formula; method; remark; thermochemical threshold energy at 0 K [eV]
the gas-phase ion-pair formation e⁻ + Si(SiMe3)Cl2 → SiCl2⁻ + SiMe3⁺ + e⁻; CCSD(T)//ωB97X-D3(BJ); not checked against measurements; 6.86
gas-phase dissociative ionization e⁻ + CMe2 → CMe⁺ + CH3 + 2 e⁻; PBE0-D3(BJ)//ωB97X-D3(BJ); "not checked against measurements; a ground state's spin is unsure"; 12.08
gas-phase dissociative electron attachment e⁻ + Bi(OtBu) → Bi + OtBu⁻; B2GP-PLYP-D3(BJ)//ωB97X-D3(BJ); not checked against measurements; 0.57
gas-phase dissociative electron attachment e⁻ + BMe2(OiPr) → BMe2 + OiPr⁻; CCSD(T)//ωB97X-D3(BJ); not checked against measurements; 4.15
dissociative ionization of gas-phase SnH2Cl2 by electron impact to give SnH2Cl⁺ + Cl + 2e⁻; ωB97M-V//ωB97X-D3(BJ); not checked against measurements; 11.72
dissociative ionization of gas-phase InF2I by electron impact to give InFI⁺ + F + 2e⁻; r2SCAN-D4//ωB97X-D3(BJ); not checked against measurements; 12.49
gas-phase dissociative ionization e⁻ + TiCl4(NMe3) → TiCl3(NMe3)⁺ + Cl + 2 e⁻; B2GP-PLYP-D3(BJ)//ωB97X-D3(BJ); not checked against measurements; 9.96
electron-impact dissociative attachment of RuFCl gas forming RuCl and F⁻; r2SCAN-D4//ωB97X-D3(BJ); not checked against measurements; 1.84